Simulation summary

## BaZn3In (No. 107)
LDA results
volume: 22 Å³/atom

## In2MnCdF6 (Fm-3m), on the lattice of In2MnZnF6
PBEsol results
remark: without LO-TO splitting
top optical phonon: 521 cm-1

## MgGeN2 (I-42d)
LDA results
elastic Debye temperature: 629.6 K

## GaAl2B2Sb5 (No. 160)
HSE06 results
calculated band gap: 0.2 eV

## NiCuTe (No. 216), pressurized to 5 GPa
SevenNet-l3i5 (machine-learned potential) results
volume: 16 Å³/atom

## TiSiO4 (No. 82)
HSE06+BSE results
binding energy of the lowest direct exciton: 2.287 eV
energy of the lowest bright exciton: 4.101 eV
refractive index at 589 nm with excitons: 1.689

## CsRbTe (No. 129)
r²SCAN+D3(BJ) results
remark: doubtful: it includes the strain energy of another functional's geometry
energy of formation: -1.2 eV/atom

## ordered In0.75Ga0.25N (No. 121)
HSEsol+SOC results
calculated band gap: 0.9 eV

## AlVO4 (No. 227)
PBEsol+DMFT results
largest lasting moment of a d shell in the paramagnet: 0.020 μB
largest instantaneous moment of a d shell: 1.471 μB

## NaLaHf2O6 (No. 146)
r2SCAN results
static permittivity: 46

## AlB5P5As (No. 6)
PBEsol results
remark: without LO-TO splitting
top optical phonon: 753 cm-1

## MgSc2SiO6 (No. 148)
HSE06+BSE results
binding energy of the lowest direct exciton: 1.003 eV
energy of the lowest bright exciton: 5.588 eV
refractive index at 589 nm with excitons: 2.026